DFT results

- AlGeNi₂ (P2₁), Cᵢ defect: r2SCAN meta-GGA interstitial carbon binding energy -3.35 eV, relaxation volume of one C interstitial 10.8 Å³, M_tot(host cell + one C atom) − M_tot(host cell) 0.00 μ_B
- AsGaO₄ (P2₁/c): HSE06 hybrid DFT calculated electronic band gap 4.61 eV
- NiZrTe2 (P3m1): r2SCAN+rVV10 magnetic moment 0.00 μB per atom
- Be₄Te₅Zn (I4̄), neutral v_{Te} defect, tellurium chemical potential at its upper limit: HSE06 hybrid DFT defect formation energy 3.97 eV